| crystal | symmetry | method | net magnetic moment μ [μB/atom] |
|---|---|---|---|
| BaRuTeO6 | P312 | r2SCAN | 0.0 |
| hexagonal Sc₇As₃ | P6₃mc | r2SCAN | 0.1 |
| rhombohedral RaAmO₃ | R3̄c | r2SCAN | 0.0 |
| FeNi5Al2 | Pbam | r2SCAN | 0.5 |
| tetragonal FePtO₄ | I4₁md | r²SCAN+U | 0.2 |
| orthorhombic Sc₆Mn₂Zn | Immm | r2SCAN | 0.5 |
| Sr4CuTi3O12 | Im-3m | r2SCAN | 0.1 |
| Ba4Ga2Al3 | C2/m | r2SCAN | 0.1 |
| Ca2CoVO6 | P21/m | r²SCAN+U | 0.0 |
| triclinic Ti₂Ta | P1̄ | r2SCAN | 0.0 |
| B11 TiAg | - | r2SCAN | 0.0 |
| tetragonal CaY₂Zn | P4mm | r2SCAN | 0.0 |
| trigonal MgUI₆ | P3̄1m | r²SCAN+rVV10 | 0.0 |
| trigonal RbVSbI₆ | P312 | r²SCAN+U+rVV10 | 0.0 |
| TiFe14Al | Cmmm | r2SCAN | 2.1 |
| Cr2(PO4)Br | P21/c | r²SCAN+U | 0.0 |
| cubic Tl₂CaNiF₆ | Fm3̄m | r²SCAN+U | 0.0 |
| triclinic LiCoP₂O₇ | P1 | r²SCAN+U | 0.0 |
| tetragonal CeMnSi | P4/nmm | r2SCAN | 0.0 |
| rhombohedral Na₄Sc₃NpSe₈ | R3̄m | r2SCAN | 0.0 |
| triclinic C₂₄H₂₂Cl₂CoN₆O₂ | P1̄ | r²SCAN+rVV10 | 0.1 |
| monoclinic Na₂Ni₃(PO₄)₂(OH)₂ | C2/m | r²SCAN+U | 0.0 |
| NbNiAl | Imma | r2SCAN | 0.0 |
| hexagonal Y₁₀Sn₃Sb₃ | P6̄2m | r2SCAN | 0.0 |
| monoclinic Tl₂PbNpI₈ | P2/m | r²SCAN+U | 0.0 |
| ScFeCo | Imma | r2SCAN | 1.0 |
| monoclinic AgHg₄F₁₀ | C2/m | r2SCAN | 0.0 |
| cubic Na₂AlOsO₆ | Fm3̄m | r2SCAN | 0.0 |
| trigonal CrMnSb₂ | P3̄m1 | r2SCAN | 1.8 |
| monoclinic KYbP₂O₇ | P2₁/c | r2SCAN | 0.1 |
| BaCoPuSe3 | Cmcm | r²SCAN+rVV10 | 0.5 |
| Nb2Mn3Si | P63/mmc | r2SCAN | 0.0 |